With r²SCAN+rVV10, we obtain for the band of the bend of SiH bonded to three Si (4 modes per cell) at the reacting site after the step SbH3(g) → SbH2* + H* (at two bonded surface atoms (bare Si and bare Si)) on otherwise H-covered Si(110) (1.3 nm² cell) (remark: the product may have lower forms) a harmonic wavenumber (intensity-weighted mean) of 629 cm-1 and a harmonic wavenumber with D in place of H of 473 cm-1.
Calculations on the band of the bend of OH bonded to Si (mixed with the motion of the slab's own bonds; Si-O stretch of OH bonded to Si; 2 modes per cell) at the reacting site before the step O-H* + InMe3 → O-InMe2* + CH4 on α-cristobalite SiO$_2$(101) with a single-silanol density of 4.9 nm⁻² (A$_{cell}$ = 1.6 nm²) with rev-vdW-DF2 (remark: such values missed their lab check in r2SCAN+rVV10) yield a harmonic wavenumber (intensity-weighted mean) of 976 cm-1.